Simulation summary

## HfSi2 (space group Cmcm), C49 structure, axes c < a < b, in tension along [001], other stresses relaxed
DFT-PBEsol results
remark: past the first instability in r2SCAN
true stress σ at a tensile strain of 12.5%: 19.0 GPa
true stress σ at a tensile strain of 15%: 21.7 GPa
true stress σ at a tensile strain of 17.5%: 23.9 GPa
true stress σ at a tensile strain of 20%: 25.1 GPa
true stress σ at a tensile strain of 21.2%: 25.2 GPa
true stress σ at a tensile strain of 21.9%: 25.0 GPa

## a-Ga-Zn-O (cation ratio Ga:Zn = 5:1), Ga atom (bonded to 4 O; 3.81 Å from the defect) at interstitial H (charge -1; as H on metal; nearest metals Ga at 1.5 Å, Zn at 2.1 Å, Ga at 2.5 Å, Ga at 2.8 Å and Ga at 2.9 Å)
DFT-r2SCAN results
remark: such values missed their lab check; a learned potential made the glass; usually not the lowest form at this charge; the sign means little, as η is near 1
⁷¹Ga QCC (C_Q): 20.1 MHz
EFG tensor asymmetry: 0.96

## amorphous phase of In-Ga-Zn-O with 2:3:1 cation stoichiometry, O atom (bonded to 2 In, 1 Ga and 1 Zn; 3.45 Å from the defect) at an O vacancy holding one H (charge +1; as H on metal; the missing O was bonded to 2 In and 2 Ga; nearest metals In at 2.1 Å, Ga at 2.2 Å, Ga at 2.4 Å, In at 2.5 Å and Zn at 2.9 Å)
DFT-r2SCAN results
remark: not checked against measurements; a learned potential made the glass; without the cell's charged background, about 0.2 eV higher per unit of positive charge; with the core hole its sign may differ
initial-state chemical shift of the O 1s binding energy from its mean in the defect-free film: -0.21 eV
initial-state contribution to the O 1s binding energy shift, referenced to the same atom with no defect present: -0.04 eV

## monoclinic zirconia (space group P21/c, #14), Ge_Zr-Ge_Zr pair, charge -1, spin 1/2, about C1 symmetry, nucleus: O with 3 Zr at 2.13 to 2.24 Å and 1 Ge at 2.41 Å, 2.41 Å from the atom with the most spin
DFT-HSE06 results
remark: this charge is never the stable one
Fermi contact hyperfine coupling a_iso of ¹⁷O: -50.2 MHz
¹⁷O dipolar hyperfine coupling T (A∥ = a_iso + 2T): -12.2 MHz
¹⁷O C_Q: -0.74 MHz
asymmetry parameter of the electric-field-gradient (EFG) tensor: 0.89
spin density integrated over the atom's Voronoi cell: 0.086 electrons
N_s↑ − N_s↓ in the atom's PAW sphere: 0.006 electrons

## amorphous In-Ga oxide (In:Ga = 1:5), Ga atom (bonded to 4 O; to 5 O without the defect; 2.05 Å from the defect) at an O vacancy (charge +2; the missing O was bonded to 3 Ga; nearest metals Ga at 1.8 Å, Ga at 2.0 Å, Ga at 2.3 Å, Ga at 2.5 Å and Ga at 3.2 Å)
LAK on r2SCAN geometries results
remark: such values missed their lab check; a learned potential made the glass; includes a lasting rearrangement of the glass; the sign means little, as η is near 1
⁷¹Ga QCC (C_Q): -22.2 MHz

## cation-anion co-doped ZrO2 (V on 3.12% of metal sites, N on 1.56% of anion sites) in the antipolar orthorhombic Pbca phase, stress-free, one quasi-random Zr31VO63N cell
r2SCAN+rVV10 results
ECN of N: 1.0
mean bond length at N sites: 1.632 Å

## α-cristobalite SiO2(101) slab with single (Q3) silanols at a coverage of 4.9 nm⁻², F atom (in a molecule with no bond to the surface; bonded to I; F-I 1.83 Å) of intact adsorbed IF5, coverage 0.61 per nm²
r2SCAN on r2SCAN+rVV10 geometries results
Q_Bader of F (ground state): -0.58 e

## Ir (iridium) (space group Fm-3m, #225), atomic C adsorbate on the (111)-oriented surface, unreconstructed, with the B step (close-packed, with a triangular microfacet), on the vicinal (332) surface with terraces 12.5 Å wide, one C per 8.1 Å of step, with C in the terrace's middle, bonded to 1 Ir of the terrace
DFT-PBEsol results
height h above the ideal (unrelaxed) terrace: 2.09 Å
minimum C-Ir distance: 1.72 Å

## 3C-silicon carbide (space group F-43m, #216), point defect Br_C, charge +3
r2SCAN + T-matrix results
remark: not checked against measurements; the defect's scattering is probably a little low; a charged defect's resonance can depend on the cell's size
lowest frequency of resonant phonon scattering, identified from phase shifts, sharp or broad: 5.1 THz

## gas-phase dissociative ionization e⁻ + PMe2(NiPr2) → PMe(NiPr2) + CH3⁺ + 2 e⁻
r2SCAN-D4//ωB97X-D3(BJ) results
remark: not checked against measurements
0 K thermochemical threshold energy: 12.86 eV

## nickel at the Σ17 (530)[001] symmetric tilt boundary of bcc Mo, substituting on the most open Mo site, one solute atom per 0.87 nm²
DFT-r2SCAN results
remark: this method missed its lab check
segregation energy relative to a substitutional site in bulk Mo (negative = favorable segregation): -0.35 eV

## Ta2C (space group P-3m1), Fe on Ta's site
DFT-r2SCAN results
remark: not checked against measurements
Fe impurity formation energy, referenced to bulk Fe and bulk Ta: 2.46 eV

## amorphous phase of In-Ga-Zn-O with 1:4:1 cation stoichiometry, Ga atom (bonded to 5 O; to 4 O without the defect; 1.63 Å from the defect) at an O vacancy (charge +2; the missing O was bonded to 2 Ga and 1 Zn; nearest metals Ga at 1.6 Å, Ga at 2.4 Å, Zn at 2.7 Å, Ga at 3.0 Å and Ga at 3.5 Å)
HSE06 on r2SCAN geometries results
remark: such values missed their lab check; a learned potential made the glass; includes a lasting rearrangement of the glass
⁷¹Ga QCC (C_Q): 9.5 MHz

## Me-amd* + BH2* formation from BH2N(C(CH3)(NCH3))(CH3)* on a (111)-oriented Ni surface, Me-amd: N,N'-dimethylacetamidinate
RPBE//rev-vdW-DF2 results
remark: a lower, chelated state may have been missed
reaction barrier measured from the adsorbed reactant: 0.82 eV

## bare Ag(111) surface, band of the symmetric C-H stretch of CH3 bonded to Si (3 modes per cell) at the reacting site after the step SiMe3(NMe2) → SiMe3* + NMe2*, 1.2 nm² cell
r2SCAN+rVV10 results
remark: not checked against measurements; the product may have lower forms
infrared intensity per cell for polarization perpendicular to the surface: 37 km/mol

## SiH2(NHtBu)2 adsorbed on Si(110), with one H on each top Si atom, coverage 0.60 per nm², intact
HSE06-D3//r2SCAN+rVV10 results
remark: not checked against measurements
E_ad (negative values indicate attraction to the surface): -0.63 eV